Computed values

compound	symmetry	case	functional	E(ε) − E(0) [meV atom⁻¹]	average in-plane stress (tensile positive) [GPa]
ordered In0.5Ga0.5Se0.5Te0.5	R3m	(0001) biaxial strain, ε_∥ = +3%, ε_⊥ = 0	PBE+D3(BJ)	13.18	2.293